DFT results

RbAgNiF6 [P312]; HSE06; calculated VBM–CBM gap 2.0 eV
Cs₂SF₆ [P-3m1, no. 164]; HSE06; calculated VBM–CBM gap 5.0 eV